First-principles data

1. ZnMg3O2S2 (C2): PBEsol effective mass of electrons 0.24 mₑ
2. AtCl3 (Cmc21), [100], [001] shear strain component = +1.8%: rVV10 (remark: doubtful: it relaxed to a cell whose proportions differ from the given one's by over 8%) calculated energy band gap 1.08 eV
3. MgBaO2 (P4/nmm): r2SCAN-L effective mass of electrons 0.54 mₑ
4. MoV2S6 (R-3), +0.8% uniaxial strain along [11-20]: optB88-vdW DOS within ~0.2 eV of E_F 0.655 states/eV per atom